When monoclinic HfMnAu₄ (C2/m, No. 12) is calculated with HSE06, the wavenumber of the lowest-lying optical phonon at the Brillouin zone centre (negative if imaginary) is 67.49 cm-1.

We ran PBEsol on tetragonal MoRh₂Cu (I4/mmm, No. 139) and found that its wavenumber of the lowest-lying optical phonon at the Brillouin zone centre (negative if imaginary) is 164.2 cm-1, its phonon-limited in-plane resistivity ρab at room temperature is 12.82 uOhm cm, its ρph(300 K) along c is 11.08 uOhm cm, its λe-ph is 0.320 and its mean free path of electrons at room temperature is 8.275 nm.

We ran PET-MAD-S 1.6+D3(BJ) (machine-learned potential) on monoclinic Te₄Sb₃AsCl₄ (Cm, No. 8) and found that its wavenumber of the lowest-lying optical phonon at the Brillouin zone centre (negative if imaginary) is 29.13 cm-1.

When monoclinic Bi₂Se₃ (dibismuth triselenide) (P2₁/m, No. 11) (-1.5% (100) biaxial strain) is calculated with PBEsol, the wavenumber of the lowest-lying optical phonon at the Brillouin zone centre (negative if imaginary) is 36.69 cm-1.